Simulation summary

Crystal  Space group  System  Theory  Remark  Result
clean MgO(100) surface  -  one impact of a neutral 25 eV H atom, incident along the normal, aimed at a point 0.1 Å from the highest Mg atom, on a line that passes 0.10 Å from Mg at the top and 0.09 Å from O 2.1 Å below the top, slab at 0 K, at the moment of the greatest force on the projectile  r2SCAN+rVV10 on r2SCAN geometries  not checked against measurements; the pseudopotentials make the closest collision's repulsion too high; one trajectory, not a mean  potential energy U, with U = 0 for the slab at rest and the projectile infinitely far away 23.57 eV
rutile tin dioxide  P4₂/mnm, #136  In–Al complex (InSn–AlSn), charge -1, spin 1/2, about Cs symmetry, nucleus: In with 6 O at 2.11 to 2.31 Å, part of the defect, 2.31 Å from the atom with the most spin  DD-PBE0 on HSE06 geometries  the isotropic part lacks core polarization  isotropic hyperfine coupling constant a_iso for ¹¹⁵In -49.6 MHz; ¹¹⁵In dipolar hyperfine coupling T (A∥ = A_iso + 2T) -2.03 MHz
reaction Ir(hfac)(CO)2* + O* → Ir(CO)2* + CF3C(O)2CHC(CF3)O* on Ir(100)  -  hfac: hexafluoroacetylacetonate  r2SCAN+rVV10//rev-vdW-DF2  the same calculation in rev-vdW-DF2 missed its lab check; only an estimate, as no saddle converged  activation energy relative to the separately adsorbed reactants 1.54 eV
one Cs adatom on free-standing monolayer 1H-MoS₂ with a 21.8° pentagon-heptagon tilt boundary containing S-S bonds  -  -  rev-vdW-DF2 on r2SCAN+rVV10 geometries  the same calculation in r2SCAN+rVV10 missed its lab check  adsorption energy at the most stable site, relative to the isolated atom (positive = bound) 2.97 eV; ΔETS for atom permeation, referenced to the gas-phase atom 6.46 eV; energy of the lowest-energy site referenced to the adatom on the pristine sheet -1.13 eV; energy at the top of the pass-through path measured from the adatom state on the pristine monolayer 8.31 eV
gaseous SnFBr  -  name: bromofluorotin  binary-encounter-Bethe (BEB) theory on G0W0 levels//ωB97X-D3(BJ)  not checked against measurements  total electron-impact ionization cross section at 12 eV 0.568 Å²; total electron-impact ionization cross section at 15 eV 1.97 Å²; total electron-impact ionization cross section at 20 eV 4.24 Å²; total electron-impact ionization cross section at 30 eV 7.03 Å²; total electron-impact ionization cross section at 50 eV 8.99 Å²; total electron-impact ionization cross section at 70 eV 9.25 Å²
Ge dangling bond (back-bonds to two Ge and one Si) near the interface of SiO₂ on strain-relaxed Si₀.₂₅Ge₀.₇₅(001)  -  0.5 Å into the Si0.25Ge0.75 from interface 2, total charge +1, reaction: Ge-H → bare Ge + H in a nearby bond  DFT-r2SCAN  one path at one site in one model; the products have a lower arrangement; the same calculation in HSE06 missed its lab check  ΔEFS vs. neutral passivated site and a hole at the Si₀.₂₅Ge₀.₇₅ valence band maximum 2.07 eV
C  Fd-3m  B on C's site next to Be on C's site, charge 0, spin 1/2, about Cs symmetry, nucleus: Be with 3 C at 1.60 to 1.68 Å and 1 B at 2.03 Å, part of the defect, 1.68 Å from the atom with the most spin  DD-PBE0 on HSE06 geometries  probably depends on the cell's size  ⁹Be isotropic hyperfine interaction constant a 2.39 MHz; ⁹Be anisotropic hyperfine parameter b (A∥ = a + 2b) -3.28 MHz; ⁹Be quadrupole coupling constant 2.84 MHz; Voronoi atomic spin population ρ 0.084 electrons
alpha-alumina  -  Zn–Mg complex (ZnAl–MgAl), charge -1, spin 1/2, about C1 symmetry, nucleus: Mg with 6 O at 1.93 to 2.09 Å, part of the defect, 1.98 Å from the atom with the most spin  DFT-HSE06  HSE06, which gave the structure, may spread the hole too far; the isotropic part lacks core polarization  isotropic HFCC of magnesium-25 2.24 MHz; anisotropic ²⁵Mg hyperfine coupling constant b (A∥ = a + 2b) -0.39 MHz
β-Si3N4(0001) with 6.0 NH2 and 6.0 NH per nm²  -  band of the N-H stretch of weakly hydrogen-bonded NH bonded to two Si (2 modes per cell) at the reacting site before the step N-H* + SiHCl3 → N-SiHCl2* + HCl, 1.5 nm² cell  rev-vdW-DF2  -  average bond length for the stretching mode 1.032 Å
monoclinic HfO₂(1̄11), initially bare, with 0.8 HF per nm² added  -  recoil ejection of HfF from the surface, 16.88 eV recoil along the outward surface normal applied to HfF as a unit, bridging ligands included, 6 Hf-O and 1 F-Hf surface bonds, Hf 1.71 Å beneath the topmost atom, 1.31 nm² supercell, T = 0 K, single MD trajectory  r2SCAN molecular dynamics  may be off, as the trajectory didn't conserve energy well  ejection angle from the surface normal as the HfFO(OH) clears the surface 65 deg; in-plane COM kinetic energy of the outgoing HfFO(OH) as it escapes the surface 1.41 eV; rotational and vibrational kinetic energy of HfFO(OH) on leaving the surface 0.76 eV; slab KE as the HfFO(OH) fragment clears the surface 2.32 eV; maximum displacement magnitude among slab atoms when the HfFO(OH) has just cleared the surface 0.79 Å
clean Al(111)  -  ordered monolayer of the amine C6H7N (R-NH2 → RNH2*, R = phenyl), coverage 4.15 molecules nm⁻², 2 per surface cell  rev-vdW-DF2  this kind of calculation missed its lab check; such tilts were far too large; not every molecule is bonded to the surface  avg. tail tilt vs. surface normal 49 deg
SnS-type GeSe monolayer  -  at -1% biaxial strain, in a form that is relaxed from a start with the two planes slid opposite ways, and the metals close together between the chalcogens, on the polar form's lattice  r2SCAN+rVV10  not checked against measurements; the gap closes away from the polar form, so it's sensitive to the k-mesh  total energy with respect to the polar structure -79.74 meV per 4-atom cell
uncoated W₂N(001) in the tetragonal β-Mo₂N structure type  -  ordered monolayer of the phosphonic acid C18H39O3P (R-PO(OH)2 → RPO3H* + ½ H2, R = octadecyl), coverage 3.64 molecules nm⁻², 2 per surface cell  BEEF-vdW on rev-vdW-DF2 geometries  this kind of calculation missed its lab check; such changes were mostly too negative  ΔWF upon coating -1.83 eV
the reaction cyclo[CH(SiI3)CHCHCHCH]* → (Cp)* + SiI3* on Si-terminated ZrSi2(021) (axes c < a < b)  -  -  harmonic transition-state theory on optB88-vdW//rev-vdW-DF2  the same calculation in rev-vdW-DF2 missed its lab check on barriers  base-10 logarithm of the forward reaction rate constant in s⁻¹ at 200 °C 3.9; base-10 logarithm of the forward reaction rate constant in s⁻¹ at 300 °C 5.7; base-10 logarithm of the forward reaction rate constant in s⁻¹ at 400 °C 7.0; log10(k_rev/s⁻¹) at 300 °C, per site at unit coverages -0.9; log10 of the reactive sticking coefficient at 300 °C 0.0
activated complex through which InHCl₂ and SiH₄ exchange ligands in the gas phase to form InH₂Cl and SiH₃Cl  -  singlet PES  ωB97X-D3(BJ)  -  interatomic distance R(In-Cl) of the cleaving bond 2.49 Å; order of the breaking indium-chlorine bond from Mayer analysis 0.50; interatomic distance R(Si-H) of the cleaving bond 1.72 Å; order of the breaking silicon-hydrogen bond from Mayer analysis 0.49; In-H distance (forming bond) 1.84 Å; Mayer bond index for the forming In-H bond 0.44
the reaction CO* → C* + O* on Al/Co-terminated CoAl(110) precovered with 6.6 O per nm²  -  0.91 nm² cell  r2SCAN+rVV10//rev-vdW-DF2  the same calculation in rev-vdW-DF2 missed its lab check on clean surfaces' barriers; the energy of spin polarization is rev-vdW-DF2's; the slab's lower magnetic state isn't used  reverse barrier height, Eb,rev, from products at infinite separation on the surface 1.79 eV; transition-state destabilization relative to the clean surface, both energies referenced to the gas (positive = less stable) -0.44 eV